First-principles data

Q: What does r²SCAN+U+rVV10 give for triclinic NaMnGe2Cl8 [P-1, #2]?
A: The electron effective mass along a direction 8° from [100] is 9.6 m0 and the electron effective mass m_e* at 8° to [01−1] is 34 m0.

Q: What does r2SCAN meta-GGA give for orthorhombic Ra2HgF6 [Immm, #71]?
A: The m_e*[100] is 0.61 m0, the electron m* (∥ b) is 0.72 m0 and the electron effective mass along c is 0.77 m0.

Task: estimate the r2SCAN meta-GGA result for tetragonal Ca2Ni7GaP3 [I-4m2, #119].
Answer: occupation n_3d per Ni atom 8.9, DOS-weighted average of E − E_F over occupied Ni 3d states -1.99 eV, occupation n_4s per Ga atom 1.3, DOS-weighted average of E − E_F over occupied Ga 4s states -7.74 eV, occupation n_4p per Ga atom 2.7 and DOS-weighted average of E − E_F over occupied Ga 4p states -4.10 eV

Task: estimate the r2SCAN meta-GGA result for hexagonal Y2RhSi3 [P6/mmm, #191].
Answer: density of states at the Fermi energy 0.41 per eV per atom

Q: What does r2SCAN meta-GGA give for tetragonal Y2Ru3PtSi4 [P-4m2, #115]?
A: The nearest-neighbour Ru–Si distance is 2.36 Å, the nearest-neighbour Pt–Si distance is 2.42 Å and the nearest-neighbour Y–Ru distance is 3.14 Å.

Q: What does r²SCAN+rVV10 give for Rb2(SH)I [P21/m]?
A: The nearest-neighbour H–S distance is 1.35 Å, the nearest-neighbour Rb–S distance is 3.37 Å and the nearest-neighbour Rb–I distance is 3.55 Å.

Task: estimate the r²SCAN+rVV10 result for Tl3Tb2YS6 [C2/m].
Answer: electron effective mass perpendicular to the ab plane 0.78 m0, electron m* (∥ b) 1.2 m0 and m_e*[100] 1.3 m0

Q: What does r2SCAN meta-GGA give for orthorhombic Y2RhIrSi2 [Pmc2_1, #26]?
A: The absorptive part of the interband relative permittivity at 0.5 eV is 32, the absorptive part of the interband relative permittivity at 0.75 eV is 24, the absorptive part of the interband relative permittivity at 1 eV is 28, the absorptive part of the interband relative permittivity at 1.25 eV is 24, the absorptive part of the interband relative permittivity at 1.5 eV is 18 and the absorptive part of the interband relative permittivity at 2 eV is 13.